* Ti2PdZn in I4/mmm, (100) facet, 3.8 Å slab: mBEEF (remark: doubtful: it includes the strain energy of another functional's geometry) surface energy 1.60 J/m^2
* BaLa2Co in P-3m1, (11-20) surface, 10.1 Å film: r²SCAN surface energy 0.69 J/m^2
* Al2AsBi in I-42d, (110) surface, 10.6 Å film: LDA surface energy 0.71 J/m^2
* HgZn2Te3 in Cc, (010) facet, 6.6 Å slab: r²SCAN+SOC (remark: doubtful: it includes the strain energy of another functional's geometry) surface energy 0.25 J/m^2
* SrY4Se5 in C2/m, (110) surface, 7.7 Å film: r²SCAN surface energy 0.95 J/m^2
* Pt3Sn4 in C2/m, (001) facet, 16.2 Å slab: HSE12s (remark: doubtful: it includes the strain energy of another functional's geometry) surface energy 0.89 J/m^2
* L12 TiAl3 in Pm-3m, (111) surface, 11.4 Å film: HSE06 (remark: doubtful: it includes the strain energy of another functional's geometry) surface energy 1.00 J/m^2
* Ni3Cu in R-3m, (11-20) facet, 3.7 Å slab: MEAM (force field) surface energy 1.79 J/m^2
* Ca2CuFeO3S in P4/nmm, (100) facet, 9.4 Å slab: SevenNet-l3i5 (machine-learned potential) surface energy 0.71 J/m^2
* TaCo3 in P63/mmc, (0001) facet, 4.1 Å slab: r²SCAN surface energy 2.48 J/m^2
* chalcopyrite CuBSe2, (110) facet, 5.6 Å slab: PET-MAD-S 1.6 (machine-learned potential) surface energy 0.32 J/m^2
* AgSn2Bi in Cmcm, (001) facet, 8.5 Å slab: PET-OMat-S (machine-learned potential) surface energy 0.39 J/m^2
* tetragonal AgTaO3, (100) facet, 5.5 Å slab: PBEsol surface energy 0.88 J/m^2
* Sc4AuGa3 in P4/mmm, (110) facet, 9.4 Å slab: r²SCAN surface energy 1.22 J/m^2
* LaGa2Al4 in Cmmm, (100) facet, 6.3 Å slab: r²SCAN+SOC surface energy 0.90 J/m^2
* Nb2Ir2In in P4/mbm, (100) surface, 11.5 Å film: PET-OMAD-S (machine-learned potential) surface energy 2.30 J/m^2
* Pt4In in I4/m, (100) surface, 12.5 Å film: PBEsol surface energy 1.81 J/m^2
* MnFe2Ni3 in C2/m, (100) facet, 3.7 Å slab: LDA (remark: doubtful: it includes the strain energy of another functional's geometry) surface energy 3.04 J/m^2
* Ti3Co2Cu3 in P-62m, (10-10) facet, 16.8 Å slab: SevenNet-l3i5 (machine-learned potential) surface energy 2.31 J/m^2
* Ti2CSb in P63/mmc, (10-10) surface, 5.6 Å film: HSE06 (remark: doubtful: it includes the strain energy of another functional's geometry) surface energy 2.28 J/m^2
* CdZrF6 in Fm-3m, (001) facet, 4.2 Å slab: WC (remark: doubtful: it includes the strain energy of another functional's geometry) surface energy 0.35 J/m^2
* Mg3Ga in P-6m2, (11-20) facet, 4.8 Å slab: LDA (remark: doubtful: it includes the strain energy of another functional's geometry) surface energy 0.79 J/m^2
* Ti2Rh in Cmcm, (001) surface, 8.7 Å film: HSE06 (remark: doubtful: it includes the strain energy of another functional's geometry) surface energy 2.09 J/m^2
* Fr4RbBr5 in Immm, (100) facet, 7.7 Å slab: SCAN+rVV10 (remark: doubtful: it includes the strain energy of another functional's geometry) surface energy 0.23 J/m^2
* Pb4SnSSe4 in C2/m, (010) surface, 8.5 Å film: vdW-DF3-opt1 (remark: doubtful: it includes the strain energy of another functional's geometry) surface energy 0.45 J/m^2
* NaTl2CrCl6 in P-3m1, (10-10) facet, 11.9 Å slab: r²SCAN surface energy 0.10 J/m^2
* RhAl3 in P63/mmc, (11-20) facet, 10.6 Å slab: optB86b-vdW (remark: doubtful: it includes the strain energy of another functional's geometry) surface energy 1.36 J/m^2
* Nb4CrN5 in I4/m, (110) facet, 9.7 Å slab: r²SCAN surface energy 2.08 J/m^2
* CsAgBr2 in P4/nmm, (001) facet, 10.1 Å slab: HSE06 surface energy 0.07 J/m^2
* Zr5In3 in Fmmm, (110) facet, 7.6 Å slab: r²SCAN surface energy 1.42 J/m^2
* CaVB4 in P6/mmm, (11-20) surface, 6.1 Å film: BEEF-vdW (remark: doubtful: it includes the strain energy of another functional's geometry) surface energy 2.40 J/m^2
* BaIr2Sn2 in Fddd, (010) facet, 8.6 Å slab: PBEsol surface energy 1.10 J/m^2